Crystal, Theory, Remark, Activation energy from the adsorbed reactant [eV]
elementary step Al(CH3)I* → Al(CH3)* + I* at the Al/Sc-terminated (111) surface of Al3Sc, optB88-vdW//rev-vdW-DF2, the same calculation in rev-vdW-DF2 missed its lab check, 0.07